Simulation summary

shorted metal-ferroelectric-metal structure of Pca2_1 Hf0.5Zr0.5O2(001) with Mo(110) as top and bottom electrodes, 8 cation planes thick, ordered alloy, bcc Mo strained to fit the film, abrupt single-domain model, polarization counted from cubic fluorite, with 1/2 O removed and 1/2 N added for each outermost cation at its top interface, at the bottom electrode | TASK on r2SCAN+rVV10 geometries (remark: the same calculation in r2SCAN+rVV10 missed its lab check; includes any change in the interface's bonding) | Δφ_Bn on switching P from pointing toward the electrode to pointing away from it 0.04 eV
ferroelectric o-phase (Pca21) ZrO2 (001) layer between two grounded Ti-terminated TiN (111) contacts, 8 cation planes thick, rock-salt TiN strained to fit the film, abrupt single-domain model, polarization counted from cubic fluorite, with 1/2 O removed and 1/2 N added for each outermost cation at its top interface, at the bottom electrode | PBEsol on r2SCAN+rVV10 geometries (remark: the same calculation in r2SCAN+rVV10 missed its lab check; a band edge is near the Fermi level in r2SCAN+rVV10, so carriers may spill into the film; electrons in the film probably pin an interface's barrier; includes any change in the interface's bonding) | Δφ_Bn on switching P from pointing toward the electrode to pointing away from it 0.49 eV
a shorted capacitor of polar (Pca21) Hf0.5Zr0.5O2 (001) between RuAl(110) electrodes, 8 cation planes thick, ordered alloy, CsCl-type RuAl strained to fit the film, abrupt single-domain model, polarization counted from cubic fluorite, with 1/2 O added and 1/2 H added for each outermost cation at its top interface, at the bottom electrode | RPBE on r2SCAN+rVV10 geometries (remark: the same calculation in r2SCAN+rVV10 missed its lab check; includes any change in the interface's bonding) | Δφ_Bn on switching P from pointing toward the electrode to pointing away from it -0.10 eV
shorted metal-ferroelectric-metal structure of Pca2_1 HfO2(001) with Ta(110) as top and bottom electrodes, 8 cation monolayers, bcc tantalum epitaxially strained to the film, atomically sharp interfaces, single domain, P measured from cubic fluorite | TASK on r2SCAN+rVV10 geometries (remark: the same calculation in r2SCAN+rVV10 missed its lab check; includes any change in the interface's bonding) | Δφ_Bn on switching P from pointing toward the electrode to pointing away from it -0.72 eV
a shorted capacitor of polar (Pca21) Hf0.5Zr0.5O2 (001) between Pd(111) electrodes, 8 cation planes thick, ordered alloy, fcc Pd strained to fit the film, abrupt single-domain model, polarization counted from cubic fluorite | r2SCAN+rVV10 (remark: this method missed its lab check; the electrode is strained by up to 5.4%; includes any change in the interface's bonding) | Δφ_Bn on switching P from pointing toward the electrode to pointing away from it -0.65 eV | λ_eff -0.046 Å
short-circuited ZrN(111)/ZnO(0001)/ZrN(111) capacitor with a wurtzite film and Zr-terminated electrodes, 8 cation layers thick, rock-salt ZrN strained to match the film, single domain | r2SCAN+rVV10 (remark: this method missed its lab check; an interface reacted; sensitive to the k-mesh; a band edge is near the Fermi level in r2SCAN+rVV10, so carriers may spill into the film; includes any change in the interface's bonding) | Δφ_Bn on switching P from pointing toward the electrode to pointing away from it 0.04 eV | λ_eff 0.002 Å
short-circuited IrO2(110)/P4mm-PbTiO3(001)/IrO2(110) heterostructure with O-terminated IrO2 at both interfaces, 11 cation planes thick, ending in PbO, rutile IrO2 strained to fit the film, single domain | RPBE on r2SCAN+rVV10 geometries (remark: the same calculation in r2SCAN+rVV10 missed its lab check; an electrode reconstructed; an interface reacted; includes any change in the interface's bonding) | Δφ_Bn on switching P from pointing toward the electrode to pointing away from it 0.37 eV
Pca21 Hf0.5Zr0.5O2(001) capacitor with NiO2-terminated LaNiO3(001) electrodes under short-circuit boundary conditions, 8 cation planes thick, ordered alloy, cubic perovskite LaNiO3 strained to fit the film, abrupt single-domain model, polarization counted from cubic fluorite | r2SCAN+rVV10 (remark: this method missed its lab check; the electrode is strained by up to 6.2%; an electrode reconstructed; a band edge is near the Fermi level in r2SCAN+rVV10, so carriers may spill into the film; includes any change in the interface's bonding) | Δφ_Bn on switching P from pointing toward the electrode to pointing away from it 0.18 eV | λ_eff 0.015 Å